Task: estimate the DFT-PBEsol result for Sr3ZrSn2O9 (strontium zirconium tin oxide) (Cmmm) ((010) biaxial strain, ε = +1%).
Answer: electron band mass 0.31 m0